First-principles data

* zinc dihydroxide (Zn(OH)2) (No. 19): r²SCAN density ρ 3.15 g cm⁻³, formation energy with respect to competing phases -1 meV/atom, cohesion energy 3.65 eV per atom [experiment: density 3.05 g/cm³ (288 to 298 K)]